## PdRuSi2 [Pmc21]
PET-OMat-S (machine-learned potential) results
average volume per atom: 14.2 Å^3/atom

## Co3Ir3CrV [P-6m2]
mBEEF results
remark: doubtful
ΔE_f: -0.23 eV atom⁻¹

## In2TaTi3C2 [P3m1]
DFT (r2SCAN) results
ΔE_f: -0.77 eV atom⁻¹

## ScSbO4 [Cmmm]
DFT-PBEsol results
electron band mass: 0.33 m₀